Formula & System & Functional & Remark & Energy difference between heaped or upright and flat-lying structures (former minus latter) [eV] \\
\hline
Ti_6/ML-MoTe2 (ML = monolayer) & without surface reaction & rev-vdW-DF2 & the same calculation in r2SCAN+rVV10 missed its lab check; the flat form isn't level & -1.51 \\
6-atom Pt cluster on θ-TaN(0001) with a full layer of NH in the sites of the next N & without surface reaction & RPBE & the same calculation in r2SCAN+rVV10 missed its lab check; a lower flat form between the capping groups may have been missed; another search's cluster is lower in this method; a larger cell may hold a lower, longer shape; rests on an intact structure that is metastable against reacting with the surface; an idealized termination & 1.06 \\